wurtzite GaN [P6_3mc, no. 186], zinc substituting for gallium, charge 0, spin 1/2, about Cs symmetry, nucleus: Ga with 4 N at 1.93 to 1.96 Å, 4.62 Å from the atom with the most spin, mean of 2 alike by PBEsol on HSE06 geometries => quadrupole coupling eQVzz/h of ⁶⁹Ga -7.95 MHz, net spin on the atom (in its Voronoi cell) 0.001 electrons